First-principles data

| Crystal | Space group | System | Theory | net spin magnetisation per cell [Bohr magnetons] | Largest single-site spin moment (m_max) [Bohr magnetons] |
|---|---|---|---|---|---|
| wurtzite cadmium(II) sulfide | P6₃mc | Bi_{S}, 1-in-18 replacement | GGA-PBEsol | 1 | 0.186 |
| hexagonal Cl9 Cr2 Rb3 | P6₃/mmc | Crᵢ⁰, supercell of 28 atoms | GGA-PBEsol | 18 | 3.521 |